| crystal | case | functional | result |
|---|---|---|---|
| α-quartz silicon dioxide | C–K defect pair (C_O–Kᵢ), charge +2, C1 symmetry | RPBE at r2SCAN's lattice | carbon–oxygen bond distance in the defect center 1.515 Å |
| bare (110)-oriented molybdenum surface | C atom (bonded to 2 O and C, and to Mo of the surface) of intact adsorbed tBuCOOH, coverage 0.89 per nm² | r2SCAN+rVV10 | d_C-O 1.44 Å; bond length d(C-C) 1.53 Å; carbon–molybdenum bond distance to the surface 2.17 Å; Δz above the uppermost heavy atom of the adsorbate-free surface 2.1 Å |
| clean m-HfO₂(1̄11) | C atom (bonded to O and Mo, and to O of the surface) of intact adsorbed Mo(CO)6, coverage 0.76 per nm² | r2SCAN+rVV10 | d_C-O 1.27 Å; d_C-Mo 2.20 Å; carbon–oxygen bond distance to the surface 1.33 Å; Δz above the uppermost heavy atom of the adsorbate-free surface 1.2 Å |